Simulation summary

We ran LDA on a neutral Mg vacancy (V_Mg) (site 2 of 2) in monoclinic Mg2SnSiN4 [P21, #4] (calculated in a cell of 32 atoms) and found that its calculated width of the largest electronic gap close to EF is 1.787 eV and its calculated HOMO-LUMO gap is 0.000 eV.
When tetragonal Al3PAs2(100) [I-4m2, #119] (slab thickness = 7.9 Å) is calculated with BLYP, the electron affinity (EA) is 3.72 eV.
When tetragonal IrPdGe(100) [P4/nmm, #129] (slab thickness = 3.8 Å) is calculated with PBEsol, the DOS within ~0.2 eV of EF is 1.044 states/eV per atom.
When orthorhombic WMo2Ge6 [Immm, #71] is calculated with PET-OMat-S (machine-learned potential), the volume is 15.4 Å³ per atom.
We ran LDA on a Si-for-Ge substitution (Si_Ge) (8-fold site) in trigonal Pd25Ge9 [P-3, #147] (1 of 9 replaced) and found that its DOS within ~0.4 eV of EF is 0.437 states/eV per atom.
We ran r2SCAN on Ca substituting for Ba (site 2 of 2) in Ba3Sc2BiO9 [P-3m1] (1 in 6) and found that its a is 5.881 angstrom, its c-axis lattice parameter is 7.241 angstrom and its lattice volume change on a per-atom basis is -1.756 %.
When Rb2MgCdF6 [Fm-3m] is calculated with HSE06, the a is 8.503 angstrom.
When 1T-NbS2 is calculated with r2SCAN, the DOS within ~0.4 eV of EF is 0.519 states/eV per atom.